Computed values

compound & symmetry & system & method & remark & result \\
\hline
Pt₂TiS₂Se₄ & - & two-dimensional structure & GFN1-xTB (tight binding) & - & directionally averaged hole effective mass (harmonic mean) 0.778 mₑ \\
CoAl₃ intermetallic & R3̄m & (112̄0)-oriented surface, film 8.4 angstroms in thickness & LDA & - & mean density of states in a window of roughly ±0.2 eV centred on EF 0.756 states/eV per atom; spin polarization near the Fermi level -27.10 %; maximum local spin moment 0.813 μ_B \\
YAg₂ intermetallic & I4/mmm & (100)-oriented surface, film 5.4 angstroms in thickness & GGA-PBE & - & E_vac − EF 3.58 eV \\
In₄Te₂SeS & Cm & - & PET-MAD-S 1.6+D3(BJ) (machine-learned potential) & - & frequency of the lowest Γ-point optical mode (negative values denote imaginary frequencies) 36.46 cm^-1 \\
BeCo2Si & Fm-3m & - & GGA-PBEsol & - & lattice parameter a 5.306 angstrom; crystallographic density Dx 6.889 g/cm^3; average nearest-neighbor distance 2.298 angstrom; shortest interatomic contact 2.298 angstrom \\
t-ZrO₂ & - & (100)-oriented surface, film 3.6 angstroms in thickness & HSE06 & - & ionisation energy 7.13 eV \\
MoRu intermetallic & P6̄m2 & neutral Ru monovacancy, supercell of 36 atoms & r²SCAN & - & mean density of states in a window of roughly ±0.4 eV centred on EF 0.921 states/eV per atom \\
tantalum niobium telluride (TaNbTe₄) & P6̄m2 & neutral Te monovacancy (next to 3 Ta), supercell of 24 atoms & PBE+D3(BJ) & - & average outward relaxation of the first-neighbor shell around the defect -0.224 angstrom; max. displacement of host atoms 0.269 angstrom \\
scandium indium nitride (Sc₂InN₃) & C2/m & (100)-oriented surface, film 4.8 angstroms in thickness & GGA-PBE & - & E_vac − EF 3.99 eV \\
ScAlN2 & R-3m & (11-20) surface, 4.5 Å film & WC & doubtful: it includes the strain energy of another functional's geometry & surface energy γ 3.28 J/m^2 \\
titanium silicide (TiSi) & Cmmm & (100)-oriented surface, film 10.9 angstroms in thickness & GGA-PBE & - & surface energy γ 1.58 J/m^2 \\
Ti2BC & P21/m & (100) surface, 13.1 Å film & GGA-PBE & - & mean density of states in a window of roughly ±0.2 eV centred on EF 0.293 states/eV per atom \\